According to DFT (r2SCAN), Ni3InGa2 intermetallic [P-6m2] has a ΔHf of -0.30 eV per atom.